First-principles data

Within PET-MAD-S 1.6 (machine-learned potential), CuCd2GaS4 (space group I-42m) (-2.4% biaxial strain in the (100) plane) is found to have an energy relative to the unstrained cell of 5.431 meV/atom and a mean in-plane stress, positive in tension of -1.684 GPa.